First-principles data

- KMo$_{4}$S$_{8}$ [P$\bar{1}$, no. 2]: r2SCAN+rVV10, from the Fermi surface mean plasma frequency 1.46 eV
- YRuGa [Pnma]: r2SCAN, from the Fermi surface mean plasma frequency 3.16 eV
- Ba$_{2}$AcAu$_{3}$Si$_{3}$ [Amm2, no. 38]: r2SCAN+rVV10, from the Fermi surface mean plasma frequency 3.18 eV
- Y$_{5}$Ru$_{2}$ [C2/c, no. 15]: r2SCAN+rVV10, from the Fermi surface mean plasma frequency 1.80 eV
- TaSe$_{2}$S [P2$_{1}$/m, no. 11]: r2SCAN+rVV10, from the Fermi surface mean plasma frequency 5.12 eV
- LaCu4PO [P-3]: r2SCAN+rVV10, from the Fermi surface mean plasma frequency 2.35 eV
- UWB$_{2}$ [Pnma, no. 62]: r2SCAN, from the Fermi surface mean plasma frequency 1.63 eV
- Th$_{2}$Al$_{2}$C$_{3}$ [C2/m, no. 12]: r2SCAN, from the Fermi surface mean plasma frequency 1.59 eV
- YMo2Al4 [I4/mmm]: r2SCAN, from the Fermi surface mean plasma frequency 3.53 eV
- SrCuSi [P6$_{3}$/mmc, no. 194]: r2SCAN, from the Fermi surface mean plasma frequency 4.88 eV
- Sr$_{3}$Ca$_{2}$Ge$_{3}$ [I4cm, no. 108]: r2SCAN, from the Fermi surface mean plasma frequency 1.21 eV
- Ti$_{2}$Mo$_{3}$Si$_{3}$ [Cmcm, no. 63]: r2SCAN+rVV10, from the Fermi surface mean plasma frequency 3.22 eV